Calculated properties

cubic CsK2As (space group Fm-3m) by HSE06 -> net magnetic moment 0.0 μB/atom
hexagonal ScAuSi (space group P-62m) by r²SCAN -> net magnetic moment 0.0 μB/atom
hexagonal YCo3Zn2 (space group P6/mmm) by GGA-PBE -> net magnetic moment 0.6 μB/atom
orthorhombic V5Co2B12 (space group Immm) by GGA-PBE -> net magnetic moment 0.0 μB/atom
monoclinic La6Ge3I5 (space group C2/m) by GGA-PBE -> net magnetic moment 0.0 μB/atom
trigonal CsSc(SO4)2 (space group P-3m1) by HSE06 -> net magnetic moment 0.0 μB/atom
Na2BiAuO4 (space group C2/m) by r²SCAN -> net magnetic moment 0.0 μB/atom
tetragonal SrFe2Se4 (space group I422) by r²SCAN -> net magnetic moment 0.0 μB/atom
W3Os (space group Pm-3n) by GGA-PBE -> net magnetic moment 0.0 μB/atom
hexagonal Ni3S2Br2 (space group P63mc) by r2SCAN+rVV10 -> net magnetic moment 0.0 μB/atom
cubic LiTaCo2H6 (space group Fm-3m) by r²SCAN -> net magnetic moment 0.0 μB/atom
orthorhombic Ba3Mo2O5N2 (space group Imm2) by r²SCAN -> net magnetic moment 0.0 μB/atom
rhombohedral Lu2Fe3Si (space group R-3m) by r²SCAN -> net magnetic moment 0.0 μB/atom
orthorhombic NaScSi2O6 (space group Pbcn) by r²SCAN -> net magnetic moment 0.0 μB/atom
SrCdZn (space group P-6m2) by r²SCAN -> net magnetic moment 0.0 μB/atom
tetragonal LaAgBi2 (space group P4/nmm) by r2SCAN+rVV10 -> net magnetic moment 0.0 μB/atom